Formula, System, Functional, Remark, Result
(010) 180° domain wall in orthorhombic Pca21 HfO₂, "with the tetragonal pattern reversed and the polar layers shifted by half a cell, at +2% biaxial strain across the polar axis", GGA-PBEsol, not checked against measurements; the cell's two walls differ, EDW 351 mJ/m²
the 180° domain wall on (100) in polar orthorhombic (Pca21) ZrO2, "with the tetragonal pattern kept and the polar layers in register, strained across the polar axis by 0% along a and -3% along b", HSE06 on r2SCAN+rVV10 geometries, not checked against measurements, "EDW 250.1 mJ/m²; domain-wall migration barrier for a one-step shift of the whole wall, with O staying in its cation tetrahedron 74.1 mJ/m²"